Calculated properties

Task: estimate the GGA-PBE result for AuGaSn2O6 [R3] (remark: doubtful: it includes the strain energy of another functional's geometry).
Answer: ΔEf -1.0 eV/atom

Q: What does PBE+D3(BJ) give for CdHgSTe [P3m1, No. 156] (+0.5% axial strain in the [0001] direction)?
A: The lowest ω_opt(Γ) (< 0 if imaginary) is 18.78 cm-1.

Task: estimate the r2SCAN+D3(BJ) result for Ti2Sn2S5Se3 [Pm, No. 6] (-0.8% axial strain in the [100] direction).
Answer: V/N 22 Å3/atom

Task: estimate the GGA-PBEsol result for Ti2TaVC4 [C2/m] (-4.5% biaxial strain in the (001) plane, other dimensions held).
Answer: mean nearest-neighbor separation 2.047 Å, shortest Ti–X distance (X in the first shell) 2.045 Å and distance from titanium to the furthest atom in its first coordination sphere 2.180 Å

Q: What does rigid-ion Morse (force field) give for SiGeO4 [I41md] (+1% uniaxial strain along [001]) (remark: without LO-TO splitting)?
A: The top zone-centre optical mode is 1020 cm-1.

Q: What does GGA-PBEsol give for BaSr2Ge3O9 [P4/mmm, No. 123]?
A: The ΔEf is -2.3 eV/atom.

Q: What does GW (G₀W₀@PBE) give for cuprite (Cu2O) (+1.5% axial strain in the [111] direction) (remark: doubtful: the result may have an error that comes from the set-up or the analysis)?
A: The calculated bandgap is 1.1 eV.
Experimentally, unstrained Cu2O (Pn-3m) has a band gap of 2.2 eV (direct).

Q: What does r²SCAN give for TlSe [P63/mmc, No. 194] ((0001)-plane biaxial strain: +0.5%)?
A: The ε⊥ (normal to the (0001) plane) is -0.379 %.

Task: estimate the PBE+D3(BJ) result for TiSnTe4 [P3m1, No. 156] (at a pressure of 1.5 GPa).
Answer: density of electronic states g(E) within roughly 0.2 eV on either side of the Fermi level 0.576 states/eV per atom

Q: What does GGA-PBEsol give for MnCoPtNi [Imma, No. 74] (-3% equibiaxial strain in (001), other strain components zero)?
A: The density of electronic states g(E) within roughly 0.2 eV on either side of the Fermi level is 1.203 states/eV per atom, the spin polarization P close to the Fermi level is 16.28 %, the largest on-site spin moment is 2.713 μB, the total energy per atom referenced to zero strain is 37.44 meV/atom and the mean in-plane stress σ∥ (positive = tensile) is -16.97 GPa.

Q: What does LDA give for SiCO4 [C2221, No. 20] (at a pressure of 15 GPa)?
A: The electron effective mass is 1.24 m₀.

Task: estimate the GGA-PBEsol result for Pb3CdSe4 [R-3m, No. 166].
Answer: calculated smallest direct gap 0.325 eV

Task: estimate the MACE-MPA-0 (machine-learned potential) result for B3AlP4 [Cm, No. 8].
Answer: V/N 13 Å3/atom

Task: estimate the LDA result for WSiO4 [Pnna].
Answer: V/N 12 Å3/atom

Task: estimate the GGA-PBE result for 8H-SiC [P63mc, No. 186] (+0.5% axial strain in the [1-100] direction).
Answer: unit-cell parameter a 3.106 Å, c 20.23 Å, density ρ 3.160 g/cm³, mean nearest-neighbor separation 1.897 Å, shortest C–X distance (X in the first shell) 1.896 Å and distance from carbon to the furthest atom in its first coordination sphere 1.903 Å
As measured, unstrained SiC (8H, P63mc) has a = 3.078, c = 20.108 Å. As measured, unstrained SiC (α (hexagonal), P63mc) has a density of 3.217 g/cm³.

Task: estimate the PET-MAD-S 1.6 (machine-learned potential) result for In3AlAs4 [Pmmm, No. 47].
Answer: ΔEf 0.1 eV/atom